Calculated properties

compound; symmetry; case; theory; remark; result
Re₂LuSiC; Cmcm; -; PW91; doubtful: it includes the strain energy of another functional's geometry; formation energy -0.46 eV per atom
Fe2MnNiB2; Fmm2; -; PBE; -; magnetic moment 0.99 μB per atom
Al₄Sb₃As; P4̄3m; -; SevenNet-0 (machine-learned potential); -; volume 28.4 Å³ per atom
GaIn₃P₄; P3m1; -; PBEsol; -; hole mass (harmonic mean over directions) 0.154 m_e
calcite-type InBO₃; R3̄c; -; r2SCAN+rVV10; -; "elastic constant C33 202.0 GPa; elastic constant C44 74.52 GPa; Poisson's ratio (Hill average) 0.310; longitudinal speed of sound in a polycrystal 7.154 km/s; transverse speed of sound in a polycrystal 3.756 km/s; elastic Debye temperature 572.8 K"
MoWS₄; -; freestanding sheet; PBE; -; "lattice constant a 3.187 Å; lattice constant b 5.521 Å; mean distance to the nearest neighbour 2.414 Å; height between the outermost atoms 3.134 Å"
Bi₂Mg₂O₇; C2/m; -; PBEsol; doubtful; hole mass (harmonic mean over directions) 1.437 m_e
W3MoO12; P4/mmm; -1% biaxial strain in the (001) plane; PBEsol; -; volume 13.5 Å³ per atom